Computed values

Task: estimate the r2SCAN+rVV10 result for beta-BiI (C2/m).
Answer: heat of formation -0.33 eV atom⁻¹
Experimentally, it has a formation enthalpy of -13.33 kcal/mol (298 K).

Task: estimate the r2SCAN+rVV10 result for LaZrO2N (Pnma).
Answer: heat of formation -3.11 eV atom⁻¹

Task: estimate the r2SCAN+rVV10 result for Hg₄Mg₅Sb (P4/mmm, #123).
Answer: heat of formation -0.21 eV atom⁻¹

Task: estimate the r2SCAN+rVV10 result for SnPbTlTe₃ (P3m1, #156).
Answer: heat of formation -0.34 eV atom⁻¹